Computed values

## monoclinic Pd6Ba3P3Sb2As (Cm)
LAK results
remark: doubtful: it includes the strain energy of another functional's geometry
enthalpy of mixing ΔH_mix from the P4mm end members BaPd2PAs and BaPd2PSb: 5.457 meV per atom

## Ba2Pd4P2SbAs (I4mm)
MS2 results
remark: doubtful: it includes the strain energy of another functional's geometry
enthalpy of mixing ΔH_mix from the P4mm end members BaPd2PAs and BaPd2PSb: 8.225 meV per atom